Simulation summary

N12 predicts that CaIn4Zn2 in I4/mmm has a V/N of 23 Å³/atom.